DFT results

Q: What does PBEsol give for elemental iron (No. 139) ((100) biaxial strain, ε∥ = -3%, ε⊥ = 0)?
A: The near-Fermi-level density of states (DOS, window half-width ≈ 0.4 eV) is 1.296 states/eV per atom and the highest spin moment of any atom is 1.205 μB.
Experimentally, unstrained Fe (γ (fcc), Fm-3m) has an ordered moment of 0.7 μB (for Fe, approximate, metastable γ-Fe at low temperature).

Task: estimate the PBEsol result for ordered Ba0.5Sr0.5Au5 (No. 191).
Answer: near-Fermi-level density of states (DOS, window half-width ≈ 0.4 eV) 0.371 states/eV per atom